Compound & System & Functional & Electronic density of states near the Fermi level (within about 0.2 eV) [states/eV per atom] \\
\hline
PdGa$_{3}$ & (100) slab, around 8 angstroms thick, outermost gallium swapped out for cadmium & r2SCAN & 0.395 \\